First-principles data

Crystal & Space group & System & Method & Remark & Intrinsic resistivity at 300 K [micro-ohm cm] & experiment \\
\hline
tetragonal Zr$_4$Cu & I4/mmm & - & DFT-r2SCAN & - & 56 & - \\
trigonal TiNbCN & P$\bar{3}$m1 & on the lattice of TiMoCN & DFT-r2SCAN & - & 47 & - \\
gold (Au) & - & -0.75% uniaxial strain along [111] & DFT-PBEsol & - & 2 & unstrained Au (fcc, Fm-3m): resistivity = 2.19 μΩ cm (273 K) \\
monoclinic Cu$_4$Ni & C2/m & - & DFT-r2SCAN & - & 2 & Cu0.8Ni0.2 (alloy, Fm-3m): resistivity = 26 μΩ cm (295 K, as received) \\
cubic HfRuCu$_4$ & F$\bar{4}$3m & - & DFT-PBEsol & - & 66 & - \\
tetragonal LaAgZnAl$_2$ & I$\bar{4}$m2 & - & DFT-PBEsol & - & 16 & - \\
orthorhombic HfNbC & Pmn2$_1$ & - & DFT-r2SCAN & doubtful & 31 & - \\
tetragonal LaIr$_2$GeSi & I4mm & - & DFT-PBEsol & - & 22 & - \\
tetragonal Hf$_3$BC$_3$ & P4/mmm & - & DFT-r2SCAN & - & 25 & - \\
rhombohedral Ti$_2$NbTa$_3$N$_6$ & R3 & - & DFT-PBEsol & - & 21 & - \\
rhombohedral GaSnO$_2$ & R$\bar{3}$m & - & DFT-r2SCAN & - & 8 & - \\
MgScZr & P3m1 & - & DFT-r2SCAN & - & 120 & - \\
hexagonal Ag$_3$In & P6$_3$/mmc & - & DFT-PBEsol & - & 6 & - \\
tetragonal LuY$_2$Cu & P4/mmm & on the lattice of LaY2Cu & DFT-PBEsol & - & 61 & - \\
rhombohedral Ag$_2$Pd$_3$Sn$_2$ & R3m & on the lattice of Mg2Pd3Sn2 & DFT-r2SCAN & - & 11 & - \\
trigonal TaNb$_2$MoP$_4$ & P3m1 & - & DFT-r2SCAN & - & 29 & - \\